crystal	symmetry	system	functional	result
AuAg2Cu2In7	P2	at 6 GPa	r²SCAN	longest distance from Au to its first shell of neighbours 3.554 Å; change in volume -6.790 %
orthorhombic AuCu3Sn4	Pmma, No. 51	biaxially strained by -2% in the (001) plane	r²SCAN	longest distance from Au to its first shell of neighbours 2.936 Å; strain normal to the (001) plane 2.447 %
monoclinic CoAuSe4	P2_1/c, No. 14	biaxially strained by +1% in the (001) plane	GGA-PBE	longest distance from Au to its first shell of neighbours 3.018 Å; strain normal to the (001) plane -0.774 %